First-principles data

G0W0 from r2SCAN + r2SCAN+rVV10 relaxation energies run on zinc-blende aluminium antimonide, Ni at an interstitial site (remark: a lower state may be missing; spin-orbit coupling matters here, and is left out; less sure for a partly filled d or f shell; a charge may not be stable; not converged with the cell's size; not checked against measurements) finished: transition level above valence band (0/-2) = 1.70 eV
r2SCAN ΔSCF on r2SCAN+rVV10 geometries run on adsorbate-free (111) surface of CoSi2 with Si/Co/Si as its top three atomic layers, Ga atom (in C4H10Ga; bonded to 2 C, and to Co and Si of the surface) of reacted GaEt3 (split into C4H10Ga (on Co and Si) and C2H5 (on Si)), coverage 0.91 per nm² (remark: not checked against measurements; other products may be lower) finished: core-level Ga 2p3/2 binding-energy shift (relative to Ga bonded to 3 C in gaseous GaEt3, after adding the adsorbate-free surface's work function) = -1.64 eV, initial-state part of the Ga 2p3/2 shift (relative to Ga bonded to 3 C in gaseous GaEt3, after adding the adsorbate-free surface's work function) = 1.09 eV, final-state (screening) part of the Ga 2p3/2 shift (relative to Ga bonded to 3 C in gaseous GaEt3, after adding the adsorbate-free surface's work function) = -2.73 eV
rev-vdW-DF2 run on reaction step from RuCl2(CO)3* and Si(CH3)3* to RuCl(CO)3* and SiCl(CH3)3* on the Ru(0001) facet (remark: this method puts whole depositions too far uphill) finished: reaction energy (each species adsorbed separately) = 0.34 eV
PBEsol + Boltzmann transport with a constant mean free path run on PdSn3 (Cmce, no. 64), r2SCAN structure, axes b < c < a (remark: not checked against measurements) finished: transverse orbital magnetoresistance Δρ/ρ (averaged over three axes, with field times mean free path at 100 T nm) = 5.6 %, transverse orbital magnetoresistance Δρ/ρ (averaged over three axes, with field times mean free path at 1000 T nm) = 90 %, longitudinal orbital magnetoresistance Δρ/ρ (averaged over three axes, with field times mean free path at 100 T nm) = 2.9 %, longitudinal orbital magnetoresistance Δρ/ρ (averaged over three axes, with field times mean free path at 1000 T nm) = 32 %
harmonic transition-state theory on RPBE//rev-vdW-DF2 run on the reaction Cu(hfac)2* → Cu(hfac)* + hfac* on Al-terminated θ-CuAl2(001) precovered with 2.7 CH3 per nm², 1.83 nm² cell, hfac: hexafluoroacetylacetonate (remark: the surface itself rearranges; it may split as it lands; the saddle has no imaginary mode on a rigid slab; may be too fast, as any rise to the separated fragments isn't counted) finished: log10 of the forward rate constant in s⁻¹ (200 °C) = 11.2, log10 of the forward rate constant in s⁻¹ (300 °C) = 11.4, log10 of the forward rate constant in s⁻¹ (400 °C) = 11.6
RPBE//r2SCAN+rVV10 run on hydrogen-terminated 4H-SiC(0001) surface, neutral Al atom on Si's site, 0.98 nm² cell (remark: r2SCAN+rVV10 missed its lab check) finished: segregation energy from the fifth atomic layer to the top atomic layer (negative if favourable) = 0.38 eV, segregation energy from the fifth atomic layer to the third atomic layer (negative if favourable) = 0.01 eV, segregation energy from the fifth atomic layer to the top atomic layer, with that site's H gone to the gas as ½ H2 (negative if favourable) = -0.58 eV
PBE0-D3(BJ)//ωB97X-D3(BJ) run on the gas-phase protolysis Pt(MeCp)(CH3)3 + N2H4 → Pt(NH2NH)(MeCp)(CH3)2 + CH4 (remark: the same calculation in ωB97M-V missed its lab check on activation energies) finished: activation enthalpy at 298 K (from separated reactants, singlet path) = 160.6 kJ/mol
LDA run on wurtzite GaN with Zn on 6.25% of the cation sites and Mo on 2.08% of the cation sites, stress-free, one quasi-random Ga44Zn3MoN48 cell, uniform polarization reversal through the layered hexagonal structure (remark: the same calculation in r2SCAN+rVV10 missed its lab check; real films switch at far lower fields) finished: intrinsic coercive field from the path's steepest slope (forward) = 35.3 MV/cm, intrinsic coercive field from the path's steepest slope (backward) = 36.3 MV/cm